Q: What does r2SCAN+rVV10 give for the reaction Ru(tmm)(CO)3 → Ru(tmm)(CO)2* + CO* (Ru(tmm)(CO)3 = tricarbonyl(trimethylenemethane)ruthenium) at a full inhibitor layer of phenol (bound by phenol → C6H5O* + ½ H2; 5.6 per nm²) on bare TiN(100) (1.78 nm² cell) (remark: not checked against measurements; a surface atom is drawn up, over an unknown barrier; from a constrained structure, not a true saddle)?
A: The ΔE_TS (vs. separated reactants) is 5.65 eV, the energy barrier with respect to the adsorbed state is 6.06 eV and the transition-state energy difference between the inhibited and uninhibited surfaces (inhibited − uninhibited, each at its best site) is 6.42 eV.

Q: What does transition-state theory on rev-vdW-DF2//r2SCAN+rVV10 give for the reaction [C6H6N]* + Si(NCO)4 → NCO* + [C6H6N]Si(NCO)3 at a full inhibitor layer of aniline (bound by aniline → C6H6N* + ½ H2; 5.4 per nm²), less one molecule per cell, on pristine Cu(111) (1.48 nm² surface unit cell, gas-phase pressure of 10 Pa) (remark: not checked against measurements; a higher saddle may lie on the way; a lower path may exist; an inhibitor lifts off the surface, over an unknown barrier; an unconfirmed saddle; its electronic state is in doubt; the true top may be higher; with estimated vibrations)?
A: The log10 of the net rate per site in s⁻¹ at 150 °C, for this reaction in the absence of competing ones is -12.1, the log10 of the net rate per site in s⁻¹ at 250 °C, for this reaction in the absence of competing ones is -10.2 and the log10 of the net rate per site in s⁻¹ at 350 °C, for this reaction in the absence of competing ones is -8.9.

Task: estimate the rev-vdW-DF2//r2SCAN+rVV10 result for an inhibitor layer of phenylphosphonic acid (bound by PhPO3H2 + OH* → PC6H6O3* + H2O) on model SiOCH: methylated a-SiO2, 2.8 Si-CH3 nm⁻², 1.4 OH nm⁻² (1.45 nm² surface unit cell) (remark: r2SCAN+rVV10 missed its lab check on layers' densities and losses; another form might fill its gaps; one patch of a glass that a learned potential made; the slab may have a lower form).
Answer: ΔE_rxn per added molecule, 0 → 0.7 nm⁻² -0.44 eV

Q: What does HSE06-D3(BJ)//r2SCAN+rVV10 give for H2 adsorbed on AlN(0001), with NH2 on three in four of the top Al atoms and NH3 on the rest, carrying the product of N-H* + MoOF4 → N-MoOF3* + HF (1.00 nm² cell) (remark: not checked against measurements; the polar slab has an unscreened field; the precursor's own reaction is doubtful; the reference surface relaxed to a lower form)?
A: The molecular adsorption energy (negative if bound) is -0.07 eV.

Q: What does r2SCAN+rVV10 give for the reaction [C6H6N]* + Si(OH)(OtBu)3 → OH* + [C6H6N]Si(OtBu)3* (Si(OH)(OtBu)3 = tris(tert-butoxy)(hydroxy)silane) at a full inhibitor layer of aniline (bound by aniline → C6H6N* + ½ H2; 2.7 per nm²) on pristine W(110) (1.48 nm² surface unit cell) (remark: an unconfirmed saddle)?
A: The interatomic distance between the reacting silicon and nitrogen atoms at the transition state is 2.10 Å, the interatomic distance between the reacting silicon and oxygen atoms at the transition state is 1.73 Å, the interatomic distance between the reacting oxygen and tungsten atoms at the transition state is 2.70 Å and the interatomic distance between the reacting nitrogen and tungsten atoms at the transition state is 3.45 Å.

Task: estimate the optB88-vdW//r2SCAN+rVV10 result for the reaction [C2H6N]* + MoCl5 → Cl* + [C2H6N]MoCl4 at a full inhibitor layer of (dimethylamino)trimethylsilane (bound by SiMe3(NMe2) + F* → C2H6N* + SiC3H9F; 2.5 per nm²) on F-terminated amorphous HfO2 (6.7 F nm⁻²) (1.19 nm² surface unit cell) (remark: not checked against measurements; one patch of a glass that a learned potential made; other bonds change too; the slab has a lower form).
Answer: ΔE_rxn (separated reactants → separated products) -0.89 eV

Task: estimate the transition-state theory on rev-vdW-DF2//r2SCAN+rVV10 result for the reaction Ru(C6H6)(chd·H)* + H2 → RuH(C6H6)* + chd·H2 on Si(100)-(2×1), with one H on each dimer atom, carrying the product of Si-H* + Ru(C6H6)(chd) → Si-Ru(C6H6)(chd·H)* (1.18 nm² surface unit cell, gas-phase pressure of 10 Pa) (remark: not checked against measurements; a higher saddle may lie on the way; a lower path may exist; the saddle covers only part of the step).
Answer: log10 of the net rate per site in s⁻¹ at 150 °C, for this reaction in the absence of competing ones -7.3, log10 of the net rate per site in s⁻¹ at 250 °C, for this reaction in the absence of competing ones -5.1, log10 of the net rate per site in s⁻¹ at 350 °C, for this reaction in the absence of competing ones -3.7 and log10 of the net rate per site in s⁻¹ at 450 °C, for this reaction in the absence of competing ones -2.6

Q: What does r2SCAN+rVV10 give for the reaction Ru(C5H5)* + H2 → RuH(C5H5)* + H* (with that H on an atom that held the fragment) on β-Si3N4(0001) with 6.0 OH and 6.0 NH per nm², carrying the product of O-H* + RuCp2 → O-Ru(C5H5)* + CpH (1.50 nm² cell) (remark: not checked against measurements; the slab has a lower form)?
A: The annealed-surface reaction energy, separated reactants to adsorbed products is -0.19 eV.

Task: estimate the r2SCAN+rVV10 result for the reaction HfCl4 → HfCl3* + Cl* at a full inhibitor layer of 1-hexene (bound by BuCHCH2 → C6H11* + ½ H2; 4.4 per nm²) on pristine Ru(0001) (1.57 nm² surface unit cell) (remark: not checked against measurements; the inhibitors move aside, over an unknown barrier).
Answer: reaction energy before product desorption, relative to the separated reactants -0.54 eV

Task: estimate the r2SCAN+rVV10 result for the reaction O-H* + Hf(NMe2)4 → O-Hf(NMe2)3* + HNMe2 (Hf(NMe2)4 = tetrakis(dimethylamido)hafnium) on hydroxylated rutile SnO2(110) with terminal and bridging OH at 4.7 and 4.7 per nm² respectively (1.29 nm² surface unit cell) (remark: includes a surface proton's move; sensitive to the slab's thickness).
Answer: Hf–O bond length of the newly formed bond in the product 2.23 Å

Q: What does transition-state theory on optB88-vdW//r2SCAN+rVV10 give for the reaction Ru(PhEt)* + H2 → RuH(PhEt)* + H* (with that H on an atom that held the fragment) on amorphous WO3 with 4.1 OH per nm² (a model of tungsten's native oxide), carrying the product of Ru(PhEt)(Et-chd) → Ru(PhEt)* + Et-chd (1.46 nm² cell, gas at 10 Pa) (remark: not checked against measurements; a lower path may exist; its electronic state is in doubt; one patch of a glass that a learned potential made; the precursor's own reaction is doubtful; the product can fall back, so it assumes a further step that takes 1 s)?
A: The log10 of the net rate per site in s⁻¹ at 150 °C, for this reaction in the absence of competing ones is -10.4, the log10 of the net rate per site in s⁻¹ at 250 °C, for this reaction in the absence of competing ones is -10.5, the log10 of the net rate per site in s⁻¹ at 350 °C, for this reaction in the absence of competing ones is -10.6 and the log10 of the net rate per site in s⁻¹ at 450 °C, for this reaction in the absence of competing ones is -10.6.

Task: estimate the rev-vdW-DF2//r2SCAN+rVV10 result for the reaction Ru(acac)(CO)2* + H2 → RuH(CO)2* + Hacac on hydroxylated monoclinic ZrO2(-111), with 4.5 bridging OH per nm², carrying the product of Ru(acac)2(CO)2 → Ru(acac)(CO)2* + acac* (1.33 nm² cell) (remark: not checked against measurements; the precursor's own reaction is doubtful).
Answer: reaction energy before product desorption, relative to the separated reactants 1.20 eV, ΔE_rxn (separated reactants → separated products) 1.49 eV and ΔE_des (gaseous product) 0.29 eV

Q: What does HSE06-D3(BJ)//r2SCAN+rVV10 give for MoCl5 adsorbed on a full inhibitor layer of aniline (bound by aniline + OH* → C6H6N* + H2O; 4.9 per nm²) on (0001)-oriented wurtzite ZnO with a hydroxyl-terminated surface carrying 5.6 bridged OH groups/nm² (1.44 nm² surface unit cell) (remark: not checked against measurements; the adsorbed precursor is ionized, so this holds only at about one per cell; the polar slab has an unscreened field)?
A: The molecular adsorption energy (negative if bound) is -0.97 eV.

Q: What does transition-state theory on optB88-vdW//r2SCAN+rVV10 give for the reaction MoO2Cl2 → MoO2Cl* + Cl* at a full inhibitor layer of octylphosphonic acid (bound by OctPO3H2 → PC8H18O3* + ½ H2; 5.9 per nm²) on pristine Mo(110) (1.54 nm² surface unit cell, gas-phase pressure of 10 Pa) (remark: not checked against measurements; from a constrained structure, not a true saddle; its electronic state is in doubt; the inhibitors move aside, over an unknown barrier; the top may be a constrained point on the way into the layer; with estimated vibrations)?
A: The log10 of the surface reaction rate constant relative to the adsorbed state, k in s⁻¹, T = 400 °C is -40.4.